Simulation summary

BaMgMnS3 in Cmcm, No. 63 was studied in r2SCAN, where its volume equals 22.7 A^3/atom.
HoMoB4 in Pbam, No. 55 was studied in r2SCAN, where its average net Bader charge per Ho atom equals 1.69 e, its average net Bader charge per Mo atom equals 0.75 e and its average net Bader charge per B atom equals -0.61 e.
Within r²SCAN shifted to the HSE06 gap, Rb2H7P3O9 in P-1, No. 2 is found to have a direct optical absorption onset E_onset at 1 μm⁻¹ of 8.21 eV, a computed absorption edge offset above Eg of 0.09 eV, a direct optical absorption onset E_onset at 10 μm⁻¹ of 8.52 eV, an α_dir(589 nm) of 0.00 per μm and a limiting efficiency of a 0.5-micrometre-thick solar cell based on the direct absorption spectrum of 0.0 %.
Within r²SCAN+rVV10, Na2Po5 in C2/m is found to have a density of states at the Fermi level of 0.42 per eV per atom.
Within r²SCAN+rVV10, C8H8N2O4 in P-1, No. 2 is found to have a H–N nearest-neighbor distance of 1.02 Å, a C–H nearest-neighbor distance of 1.08 Å, a C–O nearest-neighbor distance of 1.21 Å, an O–N nearest-neighbor distance of 1.23 Å and a C–N nearest-neighbor distance of 1.37 Å.
Within r2SCAN, Ba2GeO2S2 in P21/m, No. 11 is found to have a Ge–O nearest-neighbor distance of 1.77 Å, a Ge–S nearest-neighbor distance of 2.19 Å and a Ba–O nearest-neighbor distance of 2.75 Å.
Sr5Fe4WO15 in C2/m, No. 12 was studied in r²SCAN+U, where its mean Bader basin volume V_Bader of Sr equals 15.5 Å³, its mean Bader basin volume V_Bader of Fe equals 7.0 Å³, its mean Bader basin volume V_Bader of W equals 8.2 Å³ and its mean Bader basin volume V_Bader of O equals 12.3 Å³.
Within r2SCAN, LiAc2PdO6 in P21/c, No. 14 is found to have a mean Bader basin volume V_Bader of Li of 2.7 Å³, a mean Bader basin volume V_Bader of Pd of 9.8 Å³, a mean Bader basin volume V_Bader of Ac of 20.0 Å³ and a mean Bader basin volume V_Bader of O of 12.2 Å³.
C22H28F2O9 in C2, No. 5 was studied in r²SCAN+rVV10, where its C46 equals 0.3 GPa.
KLiOsBr6 in P-31c, No. 163 was studied in r²SCAN+rVV10, where its volume equals 30.3 A^3/atom.
Cr3W(PO4)6 in P1, No. 1 was studied in r²SCAN+U, where its formation energy from the elements equals -2.28 eV per atom.
Within r²SCAN+SOC, KGaCr2O8 in P-3, No. 147 is found to have a VB spin splitting of 0.00 meV, a valence-band spin-splitting strength αv of 0.00 eV Å, a spin splitting ΔCB of 0.00 meV and a coefficient α of the linear-in-k spin splitting in the conduction band of 0.00 eV Å.